trirutile-type Bi$_{2}$MgO$_{6}$, substitutional arsenic on the bismuth site (AsBi), 6.25% As-doped
functional: r²SCAN
a: 4.819 angstrom
cell parameter along the c axis: 9.690 angstrom
average nearest-neighbor distance at the 6-coordinate dopant site: 1.876 angstrom
per-atom volume change ΔV/V$_{0}$: -1.680 %